Calculated properties

[InCl5(H2O)]²⁻ dianion in the aqueous phase, octahedral, singlet
functional: ωB97M-V/SMD//B3LYP-D4 with no outer waters
smallest WBI between In and a bonded Cl atom: 0.52
maximum In–Cl Wiberg bond index: 0.57
WBI(In–OH₂): 0.18